Computed values

Rb₂TlGe₃F₉ (P3c1) / HSE06 / computed VBM–CBM gap: 5.08 eV